- Ir$_3$Co$_5$ (Fmm2, #42), ε$_{biax}$ = -2.4% in the (100) plane: PBEsol DOS within ~0.2 eV of E$_F$ 1.137 states/eV per atom, spin polarisation near the Fermi level -4.09 %, maximum local spin moment 1.477 μB, average of the two in-plane principal stresses (tension taken as positive) -13.56 GPa
- CrFeB$_8$ (P2/m, #10): SCAN (remark: doubtful) DOS within ~0.2 eV of E$_F$ 0.103 states/eV per atom